Computed values

Within HSE06 on r2SCAN geometries, a Zn atom (neighbours O at 1.94, 1.97 and 2.10 Å; nearest metal Ga at 2.76 Å; 4.22 Å from the defect) at an O vacancy holding one H (charge 0; as H on metal; the missing O was bonded to 3 In; nearest metals In at 2.2 Å, In at 2.3 Å, In at 2.4 Å, Zn at 3.2 Å and In at 3.7 Å) in low-density amorphous structure of InGaZnO4 at 4.75 grams per cubic centimetre (remark: a learned potential made the glass; it may ionize in a larger cell; this form is never the stable one in HSE06) is found to have an atomic s spin population ρ_s in the PAW sphere of 0.108 electrons, a p-electron spin moment of the atom within its PAW sphere of 0.068 electrons and a l = 2 spin population in the atom's PAW augmentation sphere of -0.003 electrons.